Computed values

Q: What does transition-state theory on ωB97M-V//r2SCAN+rVV10 with a CCSD(T) cluster correction give for the reaction SiH4(g) + H* → SiH3* + H2(g) (exchange with a surface group; the molecule's Si atom gives one of its own H atoms to the leaving group, and takes the surface's) at a surface Si atom that is rebonded to a step on H-passivated Si(001)-(2×1) with rebonded SB step edges (4.73 nm² cell) (remark: not checked against measurements)?
A: The log10 of the reaction rate per free site in s⁻¹ from the gas at 1 Torr and 400 °C is -11.8, the log10 of the reaction rate per free site in s⁻¹ from the gas at 1 Torr and 600 °C is -7.8, the log10 of the reaction rate per free site in s⁻¹ from the gas at 1 Torr and 800 °C is -5.3, the log10 of the reaction rate per free site in s⁻¹ from the gas at 1 Torr and 1000 °C is -3.6 and the log₁₀ of the first-order rate constant for reaction from the adsorbed state, in s⁻¹, at 400 °C is -4.8.

Q: What does transition-state theory on rev-vdW-DF2//r2SCAN+rVV10 give for the reaction C6H6N* + H2O → aniline + OH* at a full inhibitor layer of aniline (bound by aniline + OH* → C6H6N* + H2O; 2.7 per nm²) on a-TiO$_{2}$ slab with 4.1 surface OH per nm² (1.46 nm² cell, gas at 10 Pa) (remark: r2SCAN+rVV10 missed its lab check on layers' densities and losses; a lower path may exist; one patch of a glass that a learned potential made)?
A: The Arrhenius activation energy of the surface reaction starting from the adsorbed state at 250 °C is 0.39 eV, the log k (base 10, k in s⁻¹) for the surface reaction from the adsorbed state at 250 °C is 8.8, the log10 of the reverse rate constant in s⁻¹ at 250 °C is 5.6 and the log10 of the reaction probability at 250 °C is -2.9.

Q: What does scalar-relativistic r2SCAN give for a two-atom system of uncharged Ti and In in free space (lowest electronic state found, the interaction energy over the bare nuclei's repulsion) (remark: not checked against measurements; r2SCAN's free Ti atom has a configuration that isn't the lowest in CCSD(T))?
A: The ratio of the interatomic potential to the unscreened nuclear Coulomb repulsion at 1 Å is 0.00960, the ratio of the interatomic potential to the unscreened nuclear Coulomb repulsion at 1.1 Å is 0.00709, the ratio of the interatomic potential to the unscreened nuclear Coulomb repulsion at 1.2 Å is 0.00521, the ratio of the interatomic potential to the unscreened nuclear Coulomb repulsion at 1.3 Å is 0.00380, the ratio of the interatomic potential to the unscreened nuclear Coulomb repulsion at 1.4 Å is 0.00276 and the ratio of the interatomic potential to the unscreened nuclear Coulomb repulsion at 1.5 Å is 0.00200.

Q: What does HSE06 (relaxed in HSE06) give for chlorine interstitial (Cl_i) in amorphous In-Zn oxide with In:Zn = 1:5 (at a site where it rests at charge -1 as a chloride ion, with Cl bonded to Zn at 2.35 Å, Zn at 2.52 Å, Zn at 2.61 Å, Fermi level at the conduction band minimum, against ½Cl2) (remark: a learned potential made the glass; not checked against measurements; one site in one model)?
A: The formation energy of the defect in the -1 charge state is -0.55 eV.

Q: What does r2SCAN on r2SCAN+rVV10 geometries give for one He atom in non-crystalline SiO$_{2}$ of normal mass density from a bond-switching simulation (at one cell's lowest site, centred 3.05 Å from the nearest atom of the undisturbed glass, closest contact He to O 3.06 Å) (remark: not checked against measurements; the glass is a bond-switching model)?
A: The ΔE$_{sol}$ (free gas → dissolved state, negative if exothermic) is -0.01 eV.

Task: estimate the DFT (r2SCAN) result for a Zn atom (bonded to 4 O; 3.90 Å from the defect) at an O vacancy (charge 0; the missing O was bonded to 1 In, 1 Ga and 2 Zn; nearest metals Ga at 1.5 Å, In at 1.9 Å, Zn at 2.2 Å, Zn at 2.5 Å and In at 3.5 Å) in amorphous InGaZnO4 (cooled at 270 K/ps) (remark: not checked against measurements; a learned potential made the glass; with the core hole its sign may differ).
Answer: Zn 1s XPS binding energy shift (initial-state approximation) referenced to the mean of all Zn sites in the defect-free film 0.15 eV and initial-state zinc 1s core-electron binding energy minus that of the same atom without the defect 0.13 eV

Task: estimate the transition-state theory on ωB97M(2)//PBE0-D3(BJ) result for the gas-phase reaction Ta(nPr)Cl4 → TaHCl4 + propene (remark: not checked against measurements; the saddle lies below the separated products).
Answer: base-10 logarithm of the high-pressure limiting rate constant (in s⁻¹) at 200 °C 3.0, base-10 logarithm of the high-pressure limiting rate constant (in s⁻¹) at 300 °C 4.9 and base-10 logarithm of the high-pressure limiting rate constant (in s⁻¹) at 400 °C 6.2

Q: What does harmonic transition-state theory on optB88-vdW//rev-vdW-DF2 give for SiH$_{2}$Cl$_{2}$_ads → SiHCl$_{2}$_ads + H_ads on silicon-terminated Mo$_{3}$Si(110) (remark: the same calculation in rev-vdW-DF2 missed its lab check on barriers)?
A: The log10 of the forward rate constant in s⁻¹ at 200 °C is 10.9, the log10 of the forward rate constant in s⁻¹ at 300 °C is 11.3, the log10 of the forward rate constant in s⁻¹ at 400 °C is 11.7 and the log10 of the reaction probability per gas-surface collision at 300 °C is 0.0.

Task: estimate the B2GP-PLYP-D3(BJ)//ωB97X-D3(BJ) result for the gas-phase ion-pair formation e⁻ + SiHMeCl2 → SiMeCl2⁺ + H⁻ + e⁻ (remark: not checked against measurements).
Answer: reaction threshold energy from thermochemistry at 0 K 10.55 eV

Q: What does rev-vdW-DF2 give for substitutional F on the Se site in freestanding 1T-PtSe$_{2}$ monolayer?
A: The preferred charge state when the Fermi level lies at the middle of the band gap is 0.00 e.

Task: estimate the r2SCAN on HSE06 geometries result for a Si–H defect pair (Si$_{Al}$–H$_{i}$) in alpha-Al$_{2}$O$_{3}$ (#167) (charge +1, spin 1/2, about C1 symmetry, nucleus: Al with 6 O at 1.87 to 2.00 Å and 1 H at 1.91 Å, 1.91 Å from the atom with the most spin) (remark: this charge is never the stable one; the isotropic part lacks core polarization).
Answer: ²⁷Al isotropic hyperfine coupling constant -27.2 MHz and axial part b of the aluminum-27 hyperfine interaction (A∥ = A$_{iso}$ + 2b) 3.29 MHz

Q: What does DFT (r2SCAN) give for an O atom (bonded to 4 In; 2.54 Å from the defect) at interstitial H (charge -1; as H on metal; nearest metals In at 1.9 Å, In at 1.9 Å, In at 2.8 Å, Zn at 3.0 Å and Zn at 3.2 Å) in amorphous In-Ga-Zn oxide (In:Ga:Zn = 5:1:6) (remark: such values missed their lab check; a learned potential made the glass; usually not the lowest form at this charge)?
A: The ¹⁷O quadrupole coupling C_Q (eQV_zz/h) is -2.58 MHz and the electric-field-gradient (EFG) asymmetry η is 0.36.

Q: What does PBE0-D3(BJ)//ωB97X-D3(BJ) give for the dissociative attachment process e + GeOF → F⁻ + GeO in the gas phase (remark: not checked against measurements)?
A: The reaction threshold energy from thermochemistry at 0 K is -0.53 eV.

Q: What does r2SCAN with HSE06 band edges give for Cu in an interstitial position (Cu$_{i}$) in monoclinic ZrO$_{2}$ (#14) (remark: a further charge may be stable; a lower state may be missing)?
A: The most positive stable charge state is 3 e and the lowest stable charge state q is -1 e.

Q: What does hybrid DFT (HSE06) give for Ga-site Zn (ZnGa) in wurtzite GaN (in its lowest form at each charge) (remark: not checked against measurements)?
A: The Fermi level above E$_{V}$ at which the stable charge state changes between 0 and -1, for a hydrostatic volume change of -1.5% is 0.380 eV, the Fermi level above E$_{V}$ at which the stable charge state changes between 0 and -1, for a hydrostatic volume change of +1.5% is 0.386 eV, the defect level E(0/-1) − E$_{v}$, (001) biaxial strain of -2% is 0.382 eV, the defect level E(0/-1) − E$_{v}$, (001) biaxial strain of +2% is 0.293 eV, the thermodynamic transition level (0/-1) relative to the valence band maximum, uniaxial stress along [100] giving -1% strain, energetically preferred orientation is 0.365 eV and the thermodynamic transition level (0/-1) relative to the valence band maximum, uniaxial stress along [100] giving +1% strain, energetically preferred orientation is 0.377 eV.

Task: estimate the HSE06 on r2SCAN geometries (VASP) result for P_Sb at the (110) APB in GaSb (#216) (charge 0, relative to its site in the bulk) (remark: not checked against measurements).
Answer: site energy at 1.2 Å from the fault center with 3 Ga and 1 Sb neighbors 0.147 eV and site energy at 3.2 Å from the fault center with 4 Ga neighbors -0.010 eV

Task: estimate the DFT (r2SCAN) result for a Ga atom (bonded to 4 O; 3.34 Å from the defect) at interstitial H (charge +1; as a hydroxyl; nearest metals Ga at 2.5 Å, Ga at 2.5 Å, Ga at 2.7 Å, Ga at 3.3 Å and Ga at 3.5 Å) in a-In-Ga-O (cation ratio In:Ga = 1:2) (remark: not checked against measurements; a learned potential made the glass; without the cell's charged background, about 0.2 eV higher per unit of positive charge; with the core hole its sign may differ).
Answer: Ga 1s XPS binding energy shift (initial-state approximation) referenced to the mean of all Ga sites in the defect-free film 0.40 eV and initial-state gallium 1s core-electron binding energy minus that of the same atom without the defect 0.03 eV

Task: estimate the RPBE ΔSCF on r2SCAN+rVV10 geometries result for a surface Mo atom (bonded to H, O and 10 Mo; 1.1 Å below the adsorbate-free surface's top heavy atom) beside reacted HCl (split into Cl (on Mo) and H (on Mo)) on O-covered Mo(110) (0.50 ML, threefold sites, 2×1) (coverage 0.89 per nm²) (remark: other products may be lower).
Answer: Fermi-referenced Mo 3d5/2 XPS binding energy calibrated to a single measured peak 228.08 eV and Mo 3d5/2 CLS relative to the substrate component 0.18 eV

Task: estimate the HSE06+D3(BJ)//r2SCAN+rVV10 result for a 4-atom Cu cluster on bare InP(110) (lowest form found, unreacted with the surface) (remark: the same calculation in r2SCAN+rVV10 missed its lab check; an atom lies within the surface; rests on an intact structure that is metastable against reacting with the surface).
Answer: cohesive energy per atom of the adsorbed cluster, including its bonding to the surface, vs. free atoms (positive = bound) 2.91 eV and dissociation energy into adsorbed 2-atom and 2-atom clusters 0.27 eV

Q: What does r2SCAN with HSE06 band edges give for Hf-site Cr (CrHf) in monoclinic HfO$_{2}$ (remark: a further charge may be stable; this method missed its lab check)?
A: The most positive stable charge state is 2 e and the lowest stable charge state q is -2 e.

Q: What does LAK + Landauer transport give for the fcc Al(111) / 8 C atoms per nm² / fcc Al(111) junction (listed from the bottom up, close-packed rows parallel, the two leads aligned) (remark: the same calculation in r2SCAN missed its lab check on sharp joins of pure metals; an idealized interface)?
A: The areal resistance is 0.621 fΩ m², the mean reflection coefficient for electrons is 46.0 % and the Landauer conductance per unit cross-sectional area is 0.7410 ×10¹⁵ S/m².

Q: What does scalar-relativistic Hartree-Fock give for an isolated pair of neutral Mn and Pd atoms (lowest electronic state found, head-on collision, by centre-of-mass energy) (remark: not checked against measurements)?
A: The apsis of the collision at 3 eV is 1.849 Å, the apsis of the collision at 10 eV is 1.605 Å, the apsis of the collision at 30 eV is 1.342 Å, the apsis of the collision at 100 eV is 1.044 Å, the apsis of the collision at 300 eV is 0.813 Å and the apsis of the collision at 1000 eV is 0.603 Å.

Q: What does rev-vdW-DF2//r2SCAN+rVV10 give for the reaction H* + H* → H2(g) (recombinative desorption) at neighbouring atoms of two dimers in one row (Ge-H and Ge-H) on H-terminated Si$_{0.5}$Ge$_{0.5}$(001)-(2×1) at the in-plane lattice parameter of Si (−2.0% strain) (2.36 nm² cell) (remark: not checked against measurements; its electronic state is in doubt; one random arrangement of the alloy)?
A: The E$_{rxn}$, adsorbed final state, no desorption is 1.43 eV and the E$_{des}$ (product) is 0.13 eV.

Task: estimate the r2SCAN with half a core hole result for an O atom (neighbours Ga at 1.84 Å (which has 4 O), Zn at 1.95 Å (4 O), Ga at 1.98 Å (5 O)) in amorphous In-Ga-Zn oxide (In:Ga:Zn = 1:2:1) (defect-free, quenched sample 4, 1 eV broadening, energy scale calibrated to ZnO's measured peak) (remark: such values missed their lab check; a learned potential made the glass).
Answer: rising-edge energy at 0.25 Mb in the O K-edge absorption spectrum 532.54 eV, centroid energy of the O K-edge absorption spectrum between 528 and 548 eV 539.05 eV, photon energy of the 1st of 5 absorption maxima at the oxygen K edge 534.4 eV, O K-edge XAS peak position (peak 2 of 5) 537.6 eV, energy of the 3rd of 5 absorption maxima at the oxygen K edge 539.5 eV and X-ray absorption peak energy E$_{p}$ (O K edge, 4th of 5 peaks) 542.4 eV